Simulation summary

With r²SCAN+rVV10, we obtain for Ba2 Cd1 I2 O2 (C2/m) an average volume per atom of 28.2 Å³ per atom.